Formula  Symmetry  Case  Theory  Remark  Result
Ta₂WMo₈ (001)  No. 12  6.8 Å thick film  r²SCAN+SOC  -  work function 3.71 eV
HfNb11  Cmmm  (010) surface, 20.9 Å film  HSE12s  -  work function 4.67 eV
ZrHf₂Ta₂Co  No. 119  -  SevenNet-0 (machine-learned potential)  doubtful: it relaxed to a cell whose proportions differ from the given one's by over 8%  bulk modulus 139 GPa
Na₂HOBr (010)  No. 11  3.7 Å thick film  HSE06  -  distance between the film's outermost nuclei 3.310 Å; shortest distance between two atoms 0.956 Å
Hf₄Zr₄CN  No. 12  -  r2SCAN  -  bulk modulus 127 GPa
MgIn₂As₂ (0001)  No. 194  8.6 Å thick film  HSE06  -  calculated band gap 0.00 eV
Ti2V3Si4  P21/c  (010) surface, 12.8 Å film  PBEsol  -  work function 3.87 eV
Ba2TeH2  I4/mmm  -  PBEsol  -  volume 25.7 Å³/atom
YScCu  No. 157  neutral Y vacancy (V_Y), 27-site supercell  HSE06  -  density of states within about 0.4 eV of the Fermi level 0.625 states/eV per atom
Au₅Ga₂SnPb  No. 8  -  PBEsol  -  density of states within about 0.4 eV of the Fermi level 0.341 states/eV per atom; highest zone-centre vibration of the computed cell 187.3 cm⁻¹; energy of mixing from Au5Ga2Sn2 and Au5Ga2Pb2 in the P-1 structure 2.091 meV/atom
β-PbO  Pbcm  Re substituting for Pb, 1 in 16  rMS-RPBEl  doubtful: it includes the strain energy of another functional's geometry  substitution energy 2.90 eV
Hf₂TaMoSi₂  No. 31  neutral Si vacancy (V_Si) (next to 5 Hf, 1 Mo and 3 Ta), 24-atom simulation cell, with respect to the elemental phases  MACE-MPA-0 (machine-learned potential)  -  formation energy 3.74 eV
TiClI₂  No. 63  neutral Cl vacancy (V_Cl), 32-site supercell  r²SCAN+D3(BJ)  doubtful  net spin moment of the cell 9 μB
Sr₂Ag₃ZnAl₄  No. 115  Al-site Pb (Pb_Al) (site 1 of 3), 12.5% Pb-doped  HSE06  -  density of states within about 0.4 eV of the Fermi level 0.394 states/eV per atom
Mo₁₀Si₅P  No. 5  neutral Mo-on-Si antisite defect (Mo_Si) (next to 10 Mo), 32-site supercell  r²SCAN+D3(BJ)-ATM  -  density of states within about 0.4 eV of the Fermi level 0.638 states/eV per atom
OsTlO₃  No. 148  neutral O vacancy (V_O), 40-atom simulation cell, with respect to the elemental phases  rMS-RPBEl  doubtful: it includes the strain energy of another functional's geometry  formation energy 2.51 eV